First-principles data

1. amorphous In-Ga-O with In:Ga = 1:2, O atom (bonded to 3 Ga; 2.45 Å from the defect) at an O vacancy holding two H (charge 0; as two H on metals; the missing O was bonded to 4 Ga; nearest metals Ga at 1.6 Å, Ga at 2.1 Å, Ga at 2.3 Å, Ga at 2.3 Å and Ga at 3.2 Å): LAK on r2SCAN geometries (remark: such values missed their lab check; a learned potential made the glass) quadrupole coupling C_Q of ¹⁷O 5.33 MHz
2. AlH3(N(CH3)3) adsorbed on Al-terminated RuAl(100) precovered with 22.3 Ru per nm², A = 1.07 nm²: rev-vdW-DF2 (remark: a bond is so stretched that an adsorbate may be little more than its pieces; the program warned about an electronic state; a pose with a barely broken bond is lower; an adsorbed state may be short-lived; it may split as it lands; the layer is metastable) net Bader charge on the adsorbate 0.91 e, work function change on adsorption -1.73 eV, highest harmonic wavenumber of the adsorbate 3047 cm-1
3. sp²-bonded amorphous phase of BN, reaction B-N + NH3 → B-NH2 + H-N of one molecule with one B-N bond, one scissile bond of 1.48 Å selected for a low-lying transition state, with 3 N around the target B and 3 B around the leaving N, whose other bonds are at 102° and 143° to it: r2SCAN+rVV10 (remark: this method missed its lab check on reaction energies; the glass is a bond-switching model; other bonds change too) reaction energy (from the free gas and the empty glass, negative if favourable) -2.57 eV
4. elementary step CH₃OH* + I* → CH₃O* + HI* on Mo(321): harmonic transition-state theory on optB88-vdW//rev-vdW-DF2 (remark: the same calculation in rev-vdW-DF2 missed its lab check on barriers) log10 of the forward rate constant in s⁻¹ (200 °C, per site at unit coverages) 4.8, log10 of the forward rate constant in s⁻¹ (300 °C, per site at unit coverages) 6.1, log10 of the forward rate constant in s⁻¹ (400 °C, per site at unit coverages) 7.0, log10 of the backward rate constant in s⁻¹ (300 °C, per site at unit coverages) 10.9
5. gas-phase ion-pair formation e⁻ + GeMeI3 → GeI3⁻ + CH3⁺ + e⁻: B2GP-PLYP-D3(BJ)//ωB97X-D3(BJ) (remark: not checked against measurements) thermochemical threshold energy at 0 K 9.01 eV
6. Hf₀.₅Zr₀.₅O₂ in the orthorhombic Pbcn structure with 6.25% Ti substitution on the cation sublattice, polar-phase (001) in-plane lattice, ε_∥ = -1%, this phase in its lowest-energy epitaxial orientation, single quasirandom Hf₁₅Zr₁₅Ti₂O₆₄ supercell: r2SCAN (remark: not checked against measurements) shortest edge of the pseudocubic cell 4.980 Å, middle edge of the pseudocubic cell 5.212 Å, longest edge of the pseudocubic cell 5.665 Å
7. N vacancy near the interface of Si₃N₄ on the polar faces of Al₀.₂₅Ga₀.₇₅N, in Al₀.₂₅Ga₀.₇₅N, 3.3 Å from interface 2 (Al₀.₂₅Ga₀.₇₅N (000-1), N face, against Si₃N₄), 1 Al + 3 Ga neighbours: TASK (remark: one site in one model; not converged with the cell's size; the same calculation in HSE06 missed its lab check) transition level above valence band of Al0.25Ga0.75N (+3/+1) 0.30 eV
8. beta-N₄Si₃, rhenium substitutional on silicon, total magnetic moment 0 μB for q = -1 and 1 μB for q = -2, metastable configuration at q = -2: HISS (remark: one charge is never the lowest (negative U); such values missed their lab check) emission width at 0 K (hole capture at charge -2) 0.52 eV